DFT results

trigonal TlAsTeO₆ (space group P3̄1c) by r²SCAN => compression modulus 69 GPa
MgHfB3 (space group R-3m) by r²SCAN => compression modulus 159 GPa